Task: estimate the r2SCAN result for ordered In3.75Ga0.25Sn (space group P4/mmm, no. 123).
Answer: 4p-projected electron count per Ga site in the occupied bands 1.7, occupied Ga 4p band center relative to the Fermi level -3.50 eV, 5s-projected electron count per Sn site in the occupied bands 1.6, occupied Sn 5s band center relative to the Fermi level -6.48 eV, 5p-projected electron count per Sn site in the occupied bands 2.3 and occupied Sn 5p band center relative to the Fermi level -3.06 eV

Task: estimate the r2SCAN result for Cu3Al2Se6 (space group I-42d, no. 122).
Answer: 3d-projected electron count per Cu site in the occupied bands 9.6, occupied Cu 3d band center relative to the Fermi level -2.33 eV, 3p-projected electron count per Al site in the occupied bands 1.7, 4p-projected electron count per Se site in the occupied bands 4.6 and occupied Se 4p band center relative to the Fermi level -2.96 eV

Q: What does r2SCAN+rVV10 give for Sb3Te2S (space group P-3m1, no. 164)?
A: The 5s-projected electron count per Sb site in the occupied bands is 1.9, the occupied Sb 5s band center relative to the Fermi level is -9.26 eV, the 5p-projected electron count per Sb site in the occupied bands is 2.8, the occupied Sb 5p band center relative to the Fermi level is -4.06 eV, the 5s-projected electron count per Te site in the occupied bands is 1.9 and the occupied Te 5s band center relative to the Fermi level is -11.70 eV.

Task: estimate the r2SCAN result for LaAu6Zn6 (space group Immm, no. 71).
Answer: 3d-projected electron count per Zn site in the occupied bands 10 and occupied Zn 3d band center relative to the Fermi level -7.79 eV